Computed values

Sr2ScNpO6 (space group P21/c) | r2SCAN+U | volume: 14.2 Å³/atom
Ca2IrSn8 (space group P4/mmm) | r²SCAN | volume: 25.2 Å³/atom
AgGeF5 (space group C2/c) | r²SCAN | volume: 14.2 Å³/atom
BaGeWO6 (space group P-31c) | r²SCAN | volume: 14.6 Å³/atom
V3GaC (space group Cmcm) | r²SCAN | volume: 12.0 Å³/atom
C10H12BN3O2 (space group Pc) | r2SCAN+rVV10 | volume: 8.6 Å³/atom
Na3YU2Se6 (space group C2/m) | r2SCAN+rVV10 | volume: 26.1 Å³/atom
Mg16GaAl12 (space group I-43m) | r²SCAN | volume: 19.7 Å³/atom
LaPtZn2Ge (space group Imm2) | r²SCAN | volume: 19.3 Å³/atom
BaCuF5 (space group Imma) | r²SCAN | volume: 15.2 Å³/atom
Sc3CoPt (space group P-1) | r²SCAN | volume: 18.4 Å³/atom
Nb12InSb3 (space group Pmmm) | r²SCAN | volume: 18.5 Å³/atom
RhPd3Cu2 (space group P4/mmm) | r²SCAN | volume: 13.7 Å³/atom
K2Pb2TeSe2 (space group C2/m) | r2SCAN+rVV10 | volume: 37.6 Å³/atom
RbPdIO6 (space group P312) | r²SCAN | volume: 16.4 Å³/atom
NiPd6Pt2 (space group C2/m) | r²SCAN | volume: 14.7 Å³/atom